Simulation summary

Zn2GaPN4 (I-4) by DFT-LDA → calculated energy band gap 2.47 eV
hafnium disulfide (R-3m) by optB88-vdW → calculated energy band gap 0.95 eV [measured: HfS2 (P-3m1): band gap = 1.96 eV]
BaCaO6SrW (Cm) by r²SCAN+rVV10 → calculated energy band gap 3.49 eV
GeO8SiZr2 (I-4m2), (110) plane strained biaxially by +2% by r2SCAN meta-GGA → calculated energy band gap 5.03 eV
ordered PbSe0.8Te0.2 (R-3m) by HISS+SOC → calculated energy band gap 0.23 eV
C (Fd-3m), +3% biaxial strain in the (110) plane by HSE06 hybrid DFT → calculated energy band gap 5.00 eV [measured: unstrained C (diamond, Fd-3m): band gap = 5.5 eV (300 K)]
Mg3Cd3Se2Te4 (P3m1), -1% biaxial strain in the (0001) plane by r2SCAN meta-GGA → calculated energy band gap 1.44 eV
As2Ga2In2PSb (Pm) by LDA (VWN) → calculated energy band gap 0.00 eV
BaNiO2 (Cmcm) by r2SCAN meta-GGA → calculated energy band gap 0.85 eV
I4KNaTl2 (P2/m), uniaxial [100] strain of -1.5% by revM11 → calculated energy band gap 7.70 eV
C2SiTi (R3m), (0001) plane strained biaxially by +1% by HISS → calculated energy band gap 2.11 eV
Mg3S2SeTe3Zn3 (Cm), uniaxial [010] strain of -1% by N12-SX → calculated energy band gap 2.52 eV
CuLa3Se7Si (P63) by HISS+SOC → calculated energy band gap 2.46 eV
Au5V (P2/m), (001) plane strained biaxially by +1.5% by PBEsol+SOC → calculated energy band gap 0.00 eV
CoFe2Ge (P4/mmm) by HISS → calculated energy band gap 0.00 eV
Au2BaGeTe4 (I222) by mTASK → calculated energy band gap 0.67 eV